According to r2SCAN+D4, Na2Ag2ThS4 (No. 12) has a harmonic mean of the directional hole effective masses of 0.865 m₀.
According to HSE06, AuCuZn4 (No. 12) has a density of electronic states g(E) within roughly 0.2 eV on either side of the Fermi level of 0.207 states/eV per atom.
According to HISS, CsKGeCl6 (No. 216) (remark: doubtful: it includes the strain energy of another functional's geometry) has an enthalpy of mixing ΔH_mix from the I4/m end members K2GeCl6 and Cs2GeCl6 of 7.067 meV/atom.
According to HSE06, Ti6HfAl (No. 187) has an average volume per atom of 17.7 Å³ per atom.
According to r2SCAN, SrTiPt (No. 129) has a calculated density of 7.345 g/cm3, an average nearest-neighbour interatomic distance of 2.854 Å, a unit-cell parameter a of 4.499 Å, a cell length c of 7.385 Å and an average of the 4 shortest interatomic distances from the Ti site of 2.565 Å.
At the SCAN+rVV10 level, WVO4 (No. 44) shows a magnetization M of 0.37 μB per atom.
According to evGW@r2SCAN, Cs2YScS4 (No. 164) has a theoretical electronic band gap of 4.06 eV.
According to PBEsol, Au2ZrP2 (P-3m1) has a formation energy from the elements of -0.45 eV atom⁻¹.
According to HSE06, AgF (No. 194) (remark: doubtful: it relaxed to a cell whose proportions differ from the given one's by over 8%; without LO-TO splitting) has a highest Γ-point phonon frequency of 321 cm^-1.
At the PBEsol level, Hg4ZnS5 (No. 119) shows a lowest optical phonon frequency at Γ (imaginary shown as negative) of 21.36 cm^-1.
At the r2SCAN level, In4BiSb2Se (No. 121) (+2% biaxial strain in the (100) plane) shows a density of electronic states g(E) within roughly 0.2 eV on either side of the Fermi level of 0.258 states/eV per atom, an E(ε) − E(0) of 3.634 meV/atom and a mean in-plane stress σ∥ (positive = tensile) of 0.798 GPa.
At the r2SCAN+rVV10+SOC level, TaVSn2 (No. 107) (at 3 GPa) shows an average volume per atom of 20.0 Å³ per atom.
At the LAK level, CuAuSn (No. 131) shows a density of electronic states g(E) within roughly 0.4 eV on either side of the Fermi level of 0.338 states/eV per atom.
According to EV93, ScInN2 (No. 12) (-1.2% uniaxial strain along [001]) has a theoretical direct gap Eg,dir of 1.601 eV.
At the r2SCAN level, LiLu2TaO6 (No. 14) (remark: without LO-TO splitting) shows a highest Γ-point phonon frequency of 757 cm^-1.
At the r2SCAN level, HfTiSn2C4 (No. 156) (-2% biaxial strain in the (11-20) plane) shows an E(ε) − E(0) of 10.38 meV/atom and a mean in-plane stress σ∥ (positive = tensile) of -5.351 GPa.
At the r2SCAN+rVV10 level, CoCu2 (P-62m) shows a density of electronic states g(E) within roughly 0.2 eV on either side of the Fermi level of 1.219 states/eV per atom, a spin polarization near the Fermi level of -73.23 % and a maximum local spin moment of 1.821 μ_B.
At the r2SCAN level, VCo3Zn2 (No. 123) (remark: without LO-TO splitting) shows a highest Γ-point phonon frequency of 303 cm^-1.
At the r2SCAN level, InAlBP3 (No. 156) shows a harmonic mean of the directional hole effective masses of 0.274 m₀.
According to PBEsol, Cs2AuCl (Cmcm) has a theoretical direct gap Eg,dir of 0.431 eV.
According to N12, Hg5S4Se (No. 44) (remark: doubtful: it includes the strain energy of another functional's geometry) has a formation energy from the elements of -0.10 eV atom⁻¹.
At the MACE-MPA-0 (machine-learned potential) level, Ca2ZnO2Br2 (No. 12) (remark: without LO-TO splitting) shows a highest Γ-point phonon frequency of 650 cm^-1.
At the HSE06 level, SnSTe (No. 12) (+1.6% biaxial strain in the (100) plane) shows a density of electronic states g(E) within roughly 0.2 eV on either side of the Fermi level of 0.098 states/eV per atom.
According to SevenNet-l3i5 (machine-learned potential), TiTa2Mn (No. 123) has a formation energy from the elements of -0.09 eV atom⁻¹.
At the r2SCAN level, chalcopyrite LiInTe2 (I-42d) (+2.4% biaxial strain in the (110) plane, other dimensions held) shows a lowest optical phonon frequency at Γ (imaginary shown as negative) of 47.96 cm^-1, an orientationally averaged electronic relative permittivity εr,∞ of 6.326 and a n_avg (long-wavelength limit, mean over directions) of 2.515.
According to rVV10, Bi2Se2IBr (No. 6) (+2.4% uniaxial strain along [001]) (remark: without LO-TO splitting) has a highest Γ-point phonon frequency of 164 cm^-1.
At the EV93 level, TlInTeS4 (No. 82) shows an orientationally averaged electronic relative permittivity εr,∞ of 7.621 and a n_avg (long-wavelength limit, mean over directions) of 2.761.
At the r2SCAN level, Pb4GeSn3 (P-43m) shows an average volume per atom of 37.0 Å³ per atom.
At the PBEsol level, LiNbSO6 (R3) shows a n_avg (long-wavelength limit, mean over directions) of 2.395 and a Δn (ne − no) of 0.011.
At the r2SCAN level, Ba2AuIn3 (No. 8) (at 2 GPa) shows a unit-cell parameter a of 11.65 Å, a b-axis length of 5.030 Å, a calculated density of 7.612 g/cm3, an average nearest-neighbour interatomic distance of 3.083 Å, a distance from gold to the closest atom in its first coordination shell of 2.884 Å and a ΔV/V0 of -4.725 %.
At the r2SCAN-L level, Y2BiO2 (No. 139) shows a density of electronic states g(E) within roughly 0.2 eV on either side of the Fermi level of 0.126 states/eV per atom.
According to PBEsol, VPt2Al (Fm-3m) has a density of electronic states g(E) within roughly 0.2 eV on either side of the Fermi level of 1.175 states/eV per atom, a mean Fermi velocity ⟨vF⟩ of 2.587 10⁵ m/s, a spin polarization near the Fermi level of 46.03 % and a maximum local spin moment of 1.481 μ_B.